According to r2SCAN, the recoil ejection of Br from the surface of HBr-modified Si(100) (6.8 HBr nm⁻² added to the bare p(2×2) buckled-dimer surface) (T = 0 K, cell area A = 1.18 nm², outward recoil ⊥ surface, outermost Br bound to 1 surface Si) (remark: Bader's method divides the host's own bonds unreliably) has a mean Bader charge ⟨q_Si⟩ of its bonding partners before the recoil of 1.83 e.